Q: What does DFT-PBE give for InHgAsS3 [Cc] (+0.75% biaxial strain in the (001) plane)?
A: The maximum first-shell bond length around arsenic is 2.357 Å and the strain perpendicular to the (001) plane is -1.137 %.